Simulation summary

crystal  symmetry  case  method  remark  result
Cs6K3GaSb4  P63/mmc  -  r2SCAN+rVV10  -  electron eff. mass (ab plane) 0.43 m_e; me* along c 3.5 m_e
LiMnNiGe  F4̄3m  -  DFT-r2SCAN  -  CIELAB lightness L* 72; CIELAB a* -8; CIELAB b* (+ yellow, − blue) 0.00; metric chroma C*ab 8
CaPd₅Si₃  Pnma  -  DFT-r2SCAN  -  electronic density of states at the Fermi level N(EF) 0.36 per eV per atom
LiGdAuAl  F-43m  -  DFT-r2SCAN  -  V/N 18.9 Å3/atom
Ti₃PdZn₂  Pmmm  -  DFT-r2SCAN  -  heat of formation -0.35 eV per atom
InGa₂TiBr₆  P1̄  -  r2SCAN+U+rVV10  -  V/N 27.7 Å3/atom
CaTa₂O₆  C2/m  -  DFT-r2SCAN  -  DOS effective mass md* of the conduction band 1.9 m_e; effective density of states at the conduction band edge at 300 K 6.5e+19 cm^-3; gap to the next-higher conduction band 0.41 eV; hole effective mass 1.8 m_e; hole DOS mass mdh 3.0 m_e; effective density of states in the valence band at 300 K 1.3e+20 cm^-3
BaZnGeO₄  P6₃  -  DFT-HSE06  -  calculated smallest direct gap 4.87 eV; calculated Eg^SOC 4.80 eV
CsEuTaS₄  P2₁/m  -  r2SCAN+rVV10  -  sulfur 3p occupation number per atom 4.6; occupied S 3p band center relative to the valence band maximum -3.78 eV
AlGe  Cmc2₁  -  DFT-r2SCAN  -  small-sphere absorption in water over the 400–700 nm range 9.2 μm²/μm³; small-sphere absorption in water over the 700–1350 nm range 1.2 μm²/μm³
Sc₅AgGa₄  P4/mmm  -  DFT-r2SCAN  -  scandium 3d occupation number per atom 1.9; centroid of the occupied Sc 3d PDOS (EF = 0) -1.97 eV; silver 4d occupation number per atom 9.7; centroid of the occupied Ag 4d PDOS (EF = 0) -5.34 eV; gallium 4s occupation number per atom 1.2; centroid of the occupied Ga 4s PDOS (EF = 0) -6.77 eV
TiTaB  Cmcm  -  DFT-r2SCAN  -  net magnetization 0.31 μB/atom
Rh₂TiSn  I4/mmm  -  DFT-r2SCAN  metallic, and in good metals electrons carry most of the heat  electronic contribution to the thermal conductivity (WF law, PBEsol, 300 K) 17 W/m-K; ratio of bulk modulus to shear modulus 2.62; compressional wave velocity 5.54 km s⁻¹; sound velocity vT (shear mode) 2.79 km s⁻¹; Debye sound velocity vD 3.13 km s⁻¹; θD 373 K; minimum lattice contribution to the thermal conductivity 0.99 W/m-K
Y₂InCl₇  Pnma  -  r2SCAN+rVV10  -  heat of formation -2.38 eV per atom
K₂CrNpTe₄  P2/m  -  r2SCAN+rVV10  -  main component Vzz of the EFG tensor at Cr 0.43 ×10²¹ V/m²; (Vxx − Vyy)/Vzz at the Cr site 0.15; abs(CQ) for Cr 1.56 MHz; highest pure quadrupole resonance frequency of chromium 0.781 MHz
ZrP₂O₆F₂  P3̄m1  -  r2SCAN+rVV10  -  energy above the convex hull 0.0 meV atom⁻¹; cohesive energy Ec 5.89 eV per atom; ρ_calc 3.24 g/cm3
Ir₃Sn₂Ge₂  C2/m  -  DFT-r2SCAN  -  mean imaginary dielectric constant ε₂ due to interband transitions at wavelengths of 800 to 2500 nm 33
YbVO₃  P1̄  -  r2SCAN+U  -  unscreened Drude ħω_p 0.39 eV; lowest bare plasma energy over all polarisations 0.26 eV; lowest-energy plasmon 14.19 eV; solar absorptance αs (opaque) 82 %; visible light transmittance of a 10 nm film 89 %; hyperbolic bandwidth 0.00 eV
La2NiGe2  C2/m  -  DFT-r2SCAN  -  electronic density of states at the Fermi level N(EF) 0.69 per eV per atom
TlCoSbCl₆  P312  121Sb Mössbauer effect  r2SCAN+rVV10  -  δ(Sb) relative to InSb -10.72 mm/s; Sb quadrupole interaction eQV_zz -0.67 mm/s; main component Vzz of the EFG tensor at Sb 1.53 ×10²¹ V/m²; (Vxx − Vyy)/Vzz at the Sb site 0.00
MgCu₄Ge₂  R3̄m  -  DFT-r2SCAN  -  V/N 14.7 Å3/atom
Ti₂VRh₅  Pbam  -  DFT-r2SCAN  -  net magnetization 0.00 μB/atom
MgAl₁₁  P6/mmm  -  DFT-r2SCAN  -  interband part of Im ε(ω) at a photon energy of 3 eV 4.8; interband part of Im ε(ω) at a photon energy of 5 eV 1.1
Y₆Fe₂Al  Immm  -  DFT-r2SCAN  -  highest spin moment in any atom-centred sphere 2.39 μB